With r²SCAN+rVV10, we obtain for a free-standing (100) film of 6 cation layers cut from antipolar orthorhombic (Pbca) HfO2 (indexed on a 10.0 × 5.2 × 5.0 Å cell, with 2 NH3 taken up on each face per 26 Å² cell) (remark: not checked against measurements) an average metal–NH2 bond length of surface μ_1-NH2 of 2.15 angstrom, an avg. NH2 Bader charge (at the surface, bound to 1 cation) of -0.62 e, an average metal–NH3 bond length of surface μ_1-NH3 of 2.32 angstrom, an avg. NH3 Bader charge (at the surface, bound to 1 cation) of 0.05 e, a ⟨dM–O⟩ for surface μ_2-O of 2.03 angstrom and a mean QTAIM charge of surface O with 2 nearest-neighbour cations of -1.28 e.